Computed values

According to B3LYP, Ba₂GdInTe₅ [#36] has a spin moment per Gd atom of 7.03 μB.
At the rev-vdW-DF2 level, GdSi (gadolinium monosilicide) [#62] shows a spin moment per Gd atom of 7.03 μB.
At the r²SCAN+U level, orthorhombic gadolinium manganite shows a spin moment per Gd atom of 6.85 μB and a spin moment per Mn atom of 3.35 μB.
At the r²SCAN level, GdRh₂ [#227] shows a spin moment per Gd atom of 7.13 μB.